bare (0001) face of ruthenium, reaction HfCp(OMe)3 → C8H13HfO3* + H* (by C-H scission; HfCp(OMe)3 = (cyclopentadienyl)trimethoxohafnium) at a full inhibitor layer of acetic acid (bound by AcOH → C2H3O2* + ½ H2; 7.6 per nm²), less one molecule per cell,, surface cell area 1.57 nm²; r2SCAN+rVV10; Bader charge of the reacting Ru atom at the transition state: 0.11 e; Bader charge of the reacting C atom at the transition state: 0.47 e; Bader charge of the reacting H atom at the transition state: 0.02 e
reaction SiCl$_3$(g) → SiCl$_2$(g) + Cl(g); CCSD(T)//ωB97X-D3(BJ) (remark: not checked against measurements); bond dissociation energy at 0 K: 2.77 eV
a-InGaZnO$_4$ cooled at a rate of 3 × 10¹² K/s, O atom (bonded to 1 In, 1 Ga and 2 Zn; 2.65 Å from the defect) at an O vacancy holding one H (charge -1; as H on metal; the missing O was bonded to 2 Ga and 1 Zn; nearest metals Zn at 1.4 Å, Ga at 1.4 Å, Ga at 2.0 Å, Zn at 3.4 Å and Zn at 3.7 Å); LAK on r2SCAN geometries (remark: such values missed their lab check; a learned potential made the glass; it may ionize in a larger cell; metals trap two of the electrons, and in HSE06 such forms are almost never as stable as charge +1); quadrupole coupling C_Q of ¹⁷O: -3.47 MHz
Ir(cyclo[CCHCHCHCH])* on Ir(111); optB88-vdW//rev-vdW-DF2 (remark: the same calculation in rev-vdW-DF2 missed its lab check); formation energy (against Ir(s), CH4(g) and H2(g)): 6.10 eV
H–In pair (neutral atoms, isolated), energies in the center-of-mass system, collision at zero impact parameter, lowest state found; scalar-relativistic ωB97M-V (remark: not checked against measurements); distance of closest approach (at 1000 eV): 0.1993 Å; distance of closest approach (at 3000 eV): 0.1067 Å
the gas-phase reaction Ta(NMe2)4 → Ta(NMe2)3 + NMe2; a collision-limit estimate on PBE0-D3(BJ) (remark: not checked against measurements); log10 of an upper bound on the high-pressure rate constant in s⁻¹ (200 °C): -18.7; log10 of an upper bound on the high-pressure rate constant in s⁻¹ (300 °C): -12.1; log10 of an upper bound on the high-pressure rate constant in s⁻¹ (400 °C): -7.5
Σ9 (114)[1-10] symmetric tilt grain boundary in fluorite CoSi2; LAK + Landauer transport (remark: the same calculation in r2SCAN missed its lab check on pure metals' clean boundaries); specific resistance: 1.64 fΩ m²; mean electron reflection probability: 56.4 %; Landauer conductance per area: 0.3446 ×10¹⁵ S/m²
amorphous 3:1:2 indium-gallium-zinc oxide, Ga atom (bonded to 4 O and 1 H; to 4 O without the defect; 1.88 Å from the defect) at interstitial H (charge -1; as H on metal; nearest metals In at 1.7 Å, Ga at 1.9 Å, Zn at 2.9 Å, Ga at 3.0 Å and Ga at 3.2 Å); r²SCAN (remark: not checked against measurements; a learned potential made the glass; usually not the lowest form at this charge; without the cell's charged background, about 0.2 eV higher per unit of positive charge; with the core hole its sign may differ); initial-state Ga 1s binding-energy shift (relative to its element's mean in the defect-free film): 0.03 eV; initial-state Ga 1s binding-energy shift (relative to the same atom without the defect): 0.00 eV
dissociative attachment of a free electron to SiS$_2$ (gas phase, products SiS⁻ and S); r2SCAN-D4//ωB97X-D3(BJ) (remark: not checked against measurements); thermochemical threshold energy at 0 K: 3.02 eV
tetragonal (P42/nmc) Hf0.5Zr0.5O2 with Sc on 12.5% of the cation sites and compensating vacancies on 3.12% of the O sites, clamped to the polar phase's (111) plane at 0% biaxial strain, in its own lowest orientation, one quasi-random Hf14Zr14Sc4O62 cell; r2SCAN+rVV10; volume per cation site: 32.97 Å³; mean in-plane stress (positive if tensile): 0.4 GPa
3C-gallium phosphide, Cl$_{\mathrm{P}}$ center, most stable geometry for each charge state; r²SCAN (remark: not checked against measurements); relaxation volume (charge +2, Fermi level at the valence band top): 13.0 Å³; relaxation volume (charge +2, Fermi level at the conduction band bottom): 6.9 Å³; slope of the formation energy with tensile biaxial strain in the (001) plane (charge +2, Fermi level at the valence band top): -82 meV/%; slope of the formation energy with tensile strain under uniaxial stress along [110] (charge +2, Fermi level at the valence band top): -40 meV/%
S substituting for Ni at the Σ3 (112)[1-10] symmetric tilt grain boundary in CsCl-type NiAl, one solute atom per 0.80 nm²; r²SCAN (remark: not checked against measurements); segregation energy from a substitutional site in bulk NiAl (negative if bound) (most stable site): -0.79 eV
wurtzite-structure Zn$_{0.67}$Mg$_{0.33}$O with 8.33% cation-site occupancy by yttrium and 4.17% charge-compensating metal-site vacancies, zero stress, single Zn$_{26}$Mg$_{16}$Y$_4$O$_{48}$ SQS, homogeneous polarization switching via the nonpolar h-BN-like phase; r2SCAN+rVV10 (remark: includes an atom's hop to another site); volume per cation site (at the transition state): 23.13 Å³; c/a ratio (at the transition state): 1.310; theoretical band gap (at the transition state): 1.96 eV
amorphous HfO$_2$ with 6.7 OH per 100 Å² of surface, reaction O-H* + Hf(MeCp)2Me(OMe) → O-Hf(MeCp)2Me* + MeOH (Hf(MeCp)2Me(OMe) = methoxo(methyl)bis(methylcyclopentadienyl)hafnium) at a full inhibitor layer of acetylacetone (enol) (bound by Hacac + OH* → C5H7O2* + H2O; 3.3 per nm²), less one molecule per cell,, 1.19 nm² surface unit cell, gas-phase pressure of 10 Pa; transition-state theory on optB88-vdW//r2SCAN+rVV10 (remark: not checked against measurements; a spectator ligand has slipped on or left its metal; one patch of a glass that a learned potential made; with estimated vibrations); log10 of the rate constant of the reaction from the adsorbed state in s⁻¹ (250 °C): -10.1
Ru(cyclo[CH2CHCHCHCHCH]) adsorbed on Al-terminated RuAl(100); RPBE//rev-vdW-DF2 (remark: the same calculation in rev-vdW-DF2 missed its lab check); formation energy (against Ru(s), CH4(g) and H2(g)): 7.19 eV
aqueous-phase ligand exchange between [Si(C$_3$H$_3$O$_4$)(OH)$_3$(H$_2$O)] and C$_3$H$_4$O$_4$ yielding [Si(C$_3$H$_2$O$_4$)(C$_3$H$_3$O$_4$)(OH)(H$_2$O)$_2$] + H$_2$O, ligand, in any protonation state: malonate; PBE0-D3(BJ)/SMD//B3LYP-D4 with 12 explicit outer waters (remark: not checked against measurements, and ωB97M-V/SMD's mean absolute error on binding constants is 1.8 log units); log10 of the equilibrium constant at 25 °C: -1.8